First-principles data

Q: What does r²SCAN give for ZrV5P3 [P21/m]?
A: The density is 5.96 g/cm³.

Task: estimate the r2SCAN+rVV10 result for K2GaCl4F [P4/mmm].
Answer: quadrupole coupling size (Ga) 17.8 MHz, highest NQR line (Ga) 8.92 MHz, field gradient Vzz (Cl) 12.2 ×10²¹ V/m², field gradient's asymmetry (Cl) 0.01, quadrupole coupling size (Cl) 24.1 MHz and highest NQR line (Cl) 12.1 MHz

Task: estimate the r²SCAN result for Fe4ZnC [C2/c].
Answer: mean Bader charge (Fe) 0.34 e, mean Bader charge (Zn) -0.03 e and mean Bader charge (C) -1.32 e

Task: estimate the HSE06 result for Al2PuCl8 [C2/c].
Answer: calculated least direct gap 2.42 eV

Task: estimate the r²SCAN result for La2Mg16Al [R3m].
Answer: electrons per atom (filled shells, La 5d) 3.1, band centre from the Fermi level (filled shells, La 5d) -1.27 eV, electrons per atom (filled shells, La 4f) 0.1, band centre from the Fermi level (filled shells, La 4f) -0.84 eV, electrons per atom (filled shells, Al 3p) 3.5 and band centre from the Fermi level (filled shells, Al 3p) -2.15 eV

Task: estimate the r²SCAN result for ScMgCo [Cmcm].
Answer: elastic constant (C44) 56.2 GPa, elastic constant (C55) 54.8 GPa and elastic constant (C66) 41.1 GPa

Task: estimate the r²SCAN result for La5AlSn2 [I4/mcm].
Answer: plasma frequency 1.53 eV, rms Fermi velocity 2.07 ×10⁵ m/s, resistivity times mean free path 47.6 ×10⁻¹⁶ Ω m², lowest plasma frequency 1.48 eV, highest plasma frequency 1.56 eV and resistivity times mean free path along best axis 46.2 ×10⁻¹⁶ Ω m²

Task: estimate the r²SCAN result for Y5Pd6 [Cmmm].
Answer: mean Bader charge (Y) 1.69 e and mean Bader charge (Pd) -1.41 e

Q: What does r²SCAN give for Ba2NbO3N [Immm]?
A: The energy above hull is 44 meV/atom, the cohesive energy is 6.02 eV/atom and the density is 6.27 g/cm³.

Q: What does r²SCAN give for Sc3Pt2Ga [P4/mmm] (remark: metallic, and in good metals electrons carry most of the heat)?
A: The bulk over shear modulus is 2.53, the longitudinal sound speed is 4.50 km/s, the transverse sound speed is 2.29 km/s, the mean sound speed is 2.56 km/s, the Debye temperature is 291 K and the minimum lattice thermal conductivity is 0.73 W/(m K).

Q: What does r²SCAN give for Pd8Zn2Bi [C2/m]?
A: The mean Bader basin volume (Pd) is 16.2 Å³, the mean Bader basin volume (Zn) is 11.1 Å³ and the mean Bader basin volume (Bi) is 18.5 Å³.

Q: What does r²SCAN give for YbMn4Al8 [I4/mmm]?
A: The mean Bader basin volume (Yb) is 15.7 Å³, the mean Bader basin volume (Mn) is 18.4 Å³ and the mean Bader basin volume (Al) is 14.0 Å³.

Task: estimate the r²SCAN result for LaNdCu2O2Te2 [P4mm].
Answer: electrons per atom (filled shells, La 5d) 1.4, band centre from the valence band top (filled shells, La 5d) -4.41 eV, electrons per atom (filled shells, La 4f) 0.2, band centre from the valence band top (filled shells, La 4f) -3.37 eV, electrons per atom (filled shells, Nd 5d) 1.4 and band centre from the valence band top (filled shells, Nd 5d) -4.40 eV

Q: What does r2SCAN+rVV10 give for TlNpBr4 [C2/c]?
A: The volume is 36 Å³ per atom.

Q: What does r²SCAN give for BaTiOF4 [Pbcm]?
A: The elastic constant (C44) is 34.3 GPa, the elastic constant (C55) is 23.1 GPa and the elastic constant (C66) is 26.8 GPa.

Q: What does HSE06 give for ordered SnSe1.5S0.5 [Pmn2_1]?
A: The calculated least direct gap is 1.34 eV, the calculated band gap with spin-orbit coupling is 1.17 eV and the calculated least direct gap with spin-orbit coupling is 1.24 eV.